Calculated properties

* AgIPbSe (R3m, No. 160), constrained to the NaPbSeI lattice: HSE06 theoretical smallest direct gap 2.307 eV